According to rev-vdW-DF2, arsenic on the silicon site (next to 1 C) in CSi$_{3}$ (space group #156) (1/27 substitution) (remark: doubtful: it includes the strain energy of another functional's geometry) has a substitution energy of 1.05 eV.